{"compound": "SrCoNi2", "space_group": "R-3m", "system": "(11-20) surface, 6.0 Å film", "method": "r²SCAN", "calculated band gap [eV]": 0.0}
{"compound": "epsilon-InSe", "space_group": "P-6m2", "system": "sheet, 3 layers", "method": "r²SCAN+D3(BJ)", "hole mass (harmonic mean over directions) [m_e]": 2.999}
{"compound": "Al1 Mg1 N1 Y2", "space_group": "P4/mmm, no. 123", "system": "C replacing N, on 1 of 8 sublattice sites", "method": "LDA", "remark": "doubtful: it includes the strain energy of another functional's geometry", "substitution energy [eV]": 3.4}
{"compound": "Ga1 Rh3", "space_group": "Pm-3m, no. 221", "system": "(111) surface plane, slab thickness = 8.8 Å", "method": "LDA", "work function [eV]": 5.2}
{"compound": "Ge1 Hf1 Ta1", "space_group": "I4/mmm, no. 139", "system": "(100) surface plane, slab thickness = 7.7 Å", "method": "GGA-PBEsol", "density of states within about 0.2 eV of the Fermi level [states/eV per atom]": 0.998}
{"compound": "La1 Nb2 O6", "space_group": "C2/m, no. 12", "method": "GGA-PBEsol", "volume [Å³ per atom]": 14}
{"compound": "Nb1 Pt9 Zn2", "space_group": "P4/mmm, no. 123", "system": "neutral vacancy on the Pt sublattice (site 4 of 4), supercell of 24 atoms", "method": "r²SCAN", "mean outward shift of the defect site's first shell of neighbours [Å]": -0.039, "largest shift of a host atom [Å]": 0.091}
{"compound": "Bi3 O6 Sc1", "space_group": "P21/c, no. 14", "system": "(010) surface plane, slab thickness = 9.2 Å", "method": "HSE", "ionization potential [eV]": 6.0}
{"compound": "Au1 Ba2", "space_group": "I4/mmm, no. 139", "system": "Ca replacing Ba, on 1 of 18 sublattice sites", "method": "r²SCAN", "substitution energy [eV]": 0.1}
{"compound": "In2Al3P3As2", "space_group": "Imm2", "method": "HSE", "lattice constant a [Å]": 4.034, "lattice constant b [Å]": 4.054, "lattice constant c [Å]": 28.62, "density [g/cm³]": 3.926, "mean distance to the nearest neighbour [Å]": 2.439, "shortest distance between two atoms [Å]": 2.394}
{"compound": "Nb2 Pt1 Te6", "space_group": "C2/m, no. 12", "method": "r²SCAN+rVV10", "bulk modulus [GPa]": 33}
{"compound": "HgZn2SeTe2", "space_group": "P1", "method": "PBEsol0", "calculated widest gap near the Fermi level [eV]": 1.240, "calculated gap between filled and empty levels [eV]": 1.240}
{"compound": "Cu3 La2 O6 Y1", "space_group": "C2/m, no. 12", "method": "GGA-PBEsol", "remark": "doubtful", "mean electron effective mass [electron masses]": 0.71}
{"compound": "Pd2 Se6 Te1", "space_group": "P-31m, no. 162", "system": "(11-20) surface plane, slab thickness = 10.1 Å", "method": "HSE12s", "electron affinity [eV]": 4.8}
{"compound": "As2 Bi2 Hf3 Zr1", "space_group": "P3m1, no. 156", "system": "P replacing As (next to 6 Hf), on 1 of 8 sublattice sites", "method": "GGA-PBEsol", "density of states within about 0.4 eV of the Fermi level [states/eV per atom]": 0.300}
{"compound": "Ba4O3", "space_group": "P-43m", "system": "As substituting for O, 1 in 12", "method": "HSE", "remark": "doubtful: the k-mesh, or the interpolation on it, may be too coarse", "net spin moment of the cell [μB]": 0.251, "largest spin moment on one atom [μB]": 0.011}
{"compound": "Bi2 Hg1 Sn2", "space_group": "P-1, no. 2", "system": "(001) surface plane, slab thickness = 23.0 Å", "method": "MACE-MPA-0 (machine-learned potential)", "surface energy [J/m²]": 0.3}
{"compound": "CaHI (calcium hydride iodide)", "space_group": "P4/nmm, no. 129", "system": "sheet, 1L", "method": "HSE06+D3", "ionization potential [eV]": 7.1}
{"compound": "Mg2 O5 Zn3", "space_group": "C2, no. 5", "method": "MACE-MPA-0+D3(BJ) (machine-learned potential)", "bulk modulus [GPa]": 132}
{"compound": "Mg6 Sr2 Zn3", "space_group": "P-62m, no. 189", "system": "(10-10) surface plane, slab thickness = 7.4 Å", "method": "r²SCAN+D3(BJ)-ATM", "density of states within about 0.2 eV of the Fermi level [states/eV per atom]": 0.786}
{"compound": "SrCaMnO4", "space_group": "I4mm", "system": "neutral Ca-on-Mn antisite, 28-atom cell", "method": "GGA-PBEsol", "net spin moment of the cell [μB]": 1, "largest spin moment on one atom [μB]": 2.283}
{"compound": "C1 Hf2 Se1", "space_group": "P63/mmc, no. 194", "system": "(11-20) surface plane, slab thickness = 5.1 Å", "method": "HSE", "calculated band gap [eV]": 0.0}
{"compound": "Ag6 La1 Sr2", "space_group": "P6/mmm, no. 191", "method": "HISS", "calculated band gap [eV]": 0.0}
{"compound": "Cd1 Cu2 Ge1 S2 Te2", "space_group": "Fmm2, no. 42", "system": "As replacing S, on 1 of 8 sublattice sites", "method": "r²SCAN", "lattice constant a [Å]": 8.186, "lattice constant b [Å]": 8.294, "lattice constant c [Å]": 11.37, "mean distance from the doped site to its 4 nearest neighbours [Å]": 2.430, "change in volume per atom [%]": 0.695}
{"compound": "Ni7 Sn8", "space_group": "P2/m, no. 10", "system": "neutral Ni-on-Sn antisite defect (next to 7 Ni), 30-atom cell, Ni-rich growth conditions", "method": "r²SCAN", "formation energy [eV]": 1.3}
{"compound": "Al2 C1 V3", "space_group": "P4132, no. 213", "method": "r²SCAN", "density of states within about 0.4 eV of the Fermi level [states/eV per atom]": 0.490}
{"compound": "Cd1 Hg4 S5", "space_group": "Cm, no. 8", "system": "(010) surface plane, slab thickness = 6.2 Å", "method": "GGA-PBEsol", "electron affinity [eV]": 4.6}
{"compound": "Co2 Fe1 Ni4 Pt1", "space_group": "Pmmm, no. 47", "system": "neutral vacancy on the Co sublattice, supercell of 32 atoms", "method": "r²SCAN+rVV10", "density of states within about 0.4 eV of the Fermi level [states/eV per atom]": 0.757, "spin polarisation near the Fermi level [%]": -62.82, "net spin moment of the cell [μB]": 38.73, "largest spin moment on one atom [μB]": 3.138}
{"compound": "Al1 Sb1 Te3", "space_group": "P21/m, no. 11", "system": "(010) surface plane, slab thickness = 4.0 Å", "method": "SCAN", "remark": "doubtful: it includes the strain energy of another functional's geometry", "surface energy [J/m²]": 0.1}
{"compound": "F4 Fr5 H1", "space_group": "I4/m, no. 87", "method": "PET-MAD-S 1.6 (machine-learned potential)", "volume [Å³ per atom]": 30}
{"compound": "In1 Ru3 Sc4", "space_group": "P4/mmm, no. 123", "system": "neutral vacancy on the In sublattice, supercell of 32 atoms", "method": "vdW-DF3-opt1", "density of states within about 0.4 eV of the Fermi level [states/eV per atom]": 0.578}
{"compound": "Al2 Ba1 Mg6", "space_group": "P4/mmm, no. 123", "system": "Au replacing Mg (14-fold site), doped with 2.08% gold", "method": "r²SCAN+SOC", "density of states within about 0.4 eV of the Fermi level [states/eV per atom]": 0.409}